amorphous gallium-zinc oxide (1:5 Ga:Zn), O atom (of a hydroxyl; neighbours Zn at 1.97 Å (which has 4 O), Zn at 2.04 Å (4 O), Zn at 2.12 Å (5 O); H at 0.987 Å; 0.99 Å from the defect) at interstitial H (charge +1; as a hydroxyl; nearest metals Zn at 2.4 Å, Zn at 2.4 Å, Zn at 2.5 Å, Zn at 2.5 Å and Zn at 2.7 Å), 1 eV broadening, energy scale calibrated to ZnO's measured peak by LAK with a full core hole on r²SCAN geometries (remark: not checked against measurements; a learned potential made the glass) → O K-edge XANES peak height (absolute cross section, peak 1 of 2) 1.39 Mb, O K-edge absorption cross section at the 2nd of 2 peaks 0.43 Mb
A-La2O3, (O_i–Ge_La) defect complex, charge 0, spin 1/2, about C1 symmetry, nucleus: La with 7 O at 2.36 to 2.72 Å, 2.63 Å from the atom with the most spin by PBEsol on HSE06 geometries (remark: this charge is never the stable one; the isotropic part lacks core polarization) → isotropic part of the ¹³⁹La hyperfine tensor -9.97 MHz, anisotropic HF constant b of ¹³⁹La (defined by A∥ = a + 2b) -0.94 MHz
H interstitial in 3:1:2 (In:Si:Zn) amorphous In-Si-Zn oxide, 145-atom sample no. 1, Fermi level at the conduction band minimum, against ½H2 by hybrid DFT (HSE06) (remark: a learned potential made the glass; not checked against measurements) → formation energy E^f[X^q] of the lowest-energy site, q = +1 -1.06 eV, formation energy at the most stable site in charge state -1 (hydride only at charge -1) 0.92 eV
aqueous Ge–Si oxidation reaction between H2SO5 and the GeH2(OH)–SiH3 molecular cluster model of SiGe, 3 further explicit waters, etchant at 1 mol/L, its parts already together, multistep oxidation by PBE0-D3(BJ)/SMD//B3LYP-D4 (remark: this method missed its lab check; ωB97M-V's barriers for Ge and SiGe are far above those from measured etch rates) → activation free energy at 25 °C (largest rise from the reactants or any earlier minimum) 77.0 kJ/mol, log10(k_Eyring/s⁻¹) per bond at 25 °C with 1 mol/L pre-associated etchant -0.7
pristine platinum (111) substrate, Cl atom (bonded to Hf) of intact adsorbed HfCl4, coverage 0.94 per nm² by r²SCAN on r²SCAN+rVV10 geometries → ground-state Bader charge of Cl -0.59 e
amorphous In-Ga oxide (In:Ga = 1:2), O atom (bonded to 2 In and 1 Ga; to 2 In and 2 Ga without the defect; 3.14 Å from the defect) at interstitial H (charge -1; as H on metal; nearest metals Ga at 1.6 Å, In at 1.9 Å, Ga at 2.9 Å, Ga at 3.3 Å and In at 3.6 Å) by DFT (r2SCAN) (remark: not checked against measurements; a learned potential made the glass; usually not the lowest form at this charge; without the cell's charged background, about 0.2 eV higher per unit of positive charge; with the core hole its sign may differ) → initial-state O 1s core-level shift (CLS) from the mean O binding energy in the defect-free film -0.41 eV, initial-state O 1s core-level binding energy shift relative to the same atom in the defect-free structure -0.06 eV
Hf0.25Zr0.75O2 (Pca2₁) doped with Si at 3.12% of the cation sublattice, stress-free, one quasi-random Zr24Hf7SiO64 cell, uniform polarization reversal with oxygen crossing the cation planes, through Pbcm by DFT (r2SCAN) (remark: not checked against measurements) → activation barrier for ferroelectric switching 161.6 meV per formula unit, energy difference between the reversed and initial states at fixed dopant positions -0.6 meV per formula unit, c-axis spontaneous polarization, half the polarization change on switching 74.5 μC/cm²
Cl at a subsurface interstitial site of Rh(111), 1.8 Cl atoms/nm², most stable site 2.15 to 4.3 Å deep by rev-vdW-DF2 (remark: metastable, as a structure with a displaced host atom lies over 1 eV lower) → maximum atomic displacement d_max in the host 0.40 Å, energy penalty for host lattice deformation 2.72 eV
rhombohedral ZnInGaO4 (R3m), point defect Fe_In, ordered model, charge +1, 4 unpaired electrons, no free-carrier scattering, 1e20 defects/cm³ by HSE06 (partly with r²SCAN force constants) + T-matrix and Boltzmann transport (remark: the same calculation in r2SCAN missed its lab check on dopants that give free carriers; the defect's scattering is probably a little low; leaves out scattering by the defect's spin or reorientation; the change in the bonds probably reaches beyond the atoms calculated; the real, disordered material conducts heat much less well) → defect contribution to the mean phonon scattering rate at 0.5 THz 0.024 ns⁻¹, defect contribution to the mean phonon scattering rate at 1 THz 0.37 ns⁻¹, defect contribution to the mean phonon scattering rate at 1.5 THz 1.9 ns⁻¹, defect contribution to the mean phonon scattering rate at 2 THz 5.3 ns⁻¹, defect contribution to the mean phonon scattering rate at 3 THz 50 ns⁻¹, defect contribution to the mean phonon scattering rate at 4 THz 70 ns⁻¹
corundum-type Ga2O3, point defect Sb_Ga, neutral by HSE06 (partly with r²SCAN force constants) + T-matrix (remark: not checked against measurements) → ν_res, lowest resonant scattering frequency of phonons, sharp or broad, from phase shifts 3.1 THz
a-InGaZnO (In:Ga:Zn = 2:1:3), O atom (neighbours Zn at 1.86 Å (which has 4 O), Zn at 1.90 Å (4 O), In at 2.09 Å (5 O)), defect-free, quenched sample 3, 1 eV broadening, energy scale calibrated to ZnO's measured peak by r²SCAN with half a core hole (remark: such values missed their lab check; a learned potential made the glass) → oxygen K-edge XAS onset (0.25 Mb cross-section threshold) 531.54 eV, O K-edge absorption centroid position in the 528–548 eV window 538.57 eV, X-ray absorption peak energy E_p (O K edge, 1st of 2 peaks) 534.8 eV, position of the 2nd of 2 oxygen K-edge absorption peaks 543.8 eV
TiSi2 (Fddd), randomly placed Ni atoms on Ti sites, 2.9 per 100 lattice sites, or 9% of the Ti sites, atoms at rest, averaged over directions by PBEsol + Kubo-Greenwood → residual (zero-temperature) resistivity 113 μΩ·cm, residual electrical resistivity normalized by defect concentration 40 μΩ cm per % of sites